DFT results

monoclinic NpSi (P2₁/m, monoclinic), +4.5% (100) biaxial strain, out-of-plane dimension fixed | HSE06 | magnetic moment 0.0 μB/atom
Ag2CdGeSSe3 (Cm) | PBEsol | volume 25 Å³/atom
monoclinic Ba₄Se₃ (C2/m, monoclinic), constrained to the Sr₄Se₃ lattice | PBEsol | elastic Debye temperature 122.6 K
AgSeO3 (P21/m) | PBEsol | shear modulus (Hill average) 36.39 GPa | Young's modulus (Hill average) 95.44 GPa | Poisson's ratio (Hill average) 0.311 | longitudinal speed of sound in a polycrystal 4.545 km/s | transverse speed of sound in a polycrystal 2.379 km/s
rhombohedral CSn (R3m, rhombohedral) | r2SCAN | volume 16 Å³/atom
tetragonal CuInO₃SSr₂ (P4/nmm, tetragonal) | MACE-MPA-0 (machine-learned potential) | formation energy -1.9 eV/atom
monoclinic O₃Se₅W₄ (Cm, monoclinic) | r2SCAN+D3(BJ) | mean distance from the O site to its 3 nearest neighbours 2.078 Å
trigonal C₄SiTa₂Ti (P3m1, trigonal), ordered, space group P3m1, 20% unlike pairs | HSE06 (remark: doubtful: it includes the strain energy of another functional's geometry) | formation energy -0.1 eV/atom
tetragonal AlPbY₄Zn₄ (P4/m, tetragonal), -2.4% (100) biaxial strain | MVS | density of states within about 0.2 eV of the Fermi level 0.477 states/eV per atom
Pb4S2SeTe (P3m1) | r2SCAN | volume 37 Å³/atom
tetragonal IrMgSc₂ (P4/mmm, tetragonal) | PET-OMat-S (machine-learned potential) | shear modulus (Hill average) 24.85 GPa | Young's modulus (Hill average) 65.48 GPa | elastic constant C11 132.2 GPa | elastic constant C12 45.81 GPa | elastic constant C13 63.89 GPa | elastic constant C33 53.35 GPa
orthorhombic CaIrLaPt (Amm2, orthorhombic) | PET-OMat-S (machine-learned potential) | shear modulus (Hill average) 28.67 GPa | Young's modulus (Hill average) 75.89 GPa | Poisson's ratio (Hill average) 0.324 | longitudinal speed of sound in a polycrystal 3.343 km/s | transverse speed of sound in a polycrystal 1.707 km/s | elastic Debye temperature 197.7 K
tetragonal C₄NbZr₄ (I4/m, tetragonal) | r2SCAN | bulk modulus 197 GPa
rhombohedral CuMg₇O₈ (R-3m, rhombohedral), at 15 GPa | r2SCAN | change in volume -7.144 %
rhombohedral Ga₂S₂Se (R-3m, rhombohedral) | HSE06+D3(BJ) (remark: doubtful: it includes the strain energy of another functional's geometry) | formation energy -0.7 eV/atom
tetragonal P₂Pt₂Sr (I4/mmm, tetragonal) | HSE06 | formation energy -0.8 eV/atom